Computed values

| Formula | Space group | System | Theory | Remark | Formation energy [eV atom⁻¹] |
|---|---|---|---|---|---|
| orthorhombic LaHfCoAu | #38 | - | MACE-MPA-0 (machine-learned potential) | - | -0.3 |
| Heusler LiIrGa$_2$ | - | - | DFT-PBEsol | - | -0.5 |
| orthorhombic Ni$_4$TiZrSi$_4$ | #65 | - | DFT-PBEsol | - | -0.8 |
| cubic Ti$_3$InN$_4$ | #221 | - | DFT-PBE | - | -1.0 |
| CuPt-ordered Ga$_2$AsSb | #160 | - | PET-MAD-S 1.6 (machine-learned potential) | - | -0.3 |
| cubic CsMnH$_3$ | #221 | - | DFT-r2SCAN | - | -0.1 |
| monoclinic Zn$_2$SSe | #8 | - | DFT-PBE | - | -0.7 |
| Mo$_3$WSe$_8$ | - | sheet | PET-OMat-S (machine-learned potential) | - | -0.5 |
| trigonal Hf$_2$GeSn | #156 | - | WC | doubtful: it includes the strain energy of another functional's geometry | 0.3 |
| tetragonal NiAgPt$_2$ | #123 | - | rSCAN | doubtful: it includes the strain energy of another functional's geometry | 0.0 |
| LaRhGe3 | I4mm | - | DFT-PBEsol | - | -0.8 |
| trigonal FePt$_2$Ni | #156 | - | LAK | doubtful: it includes the strain energy of another functional's geometry | -0.1 |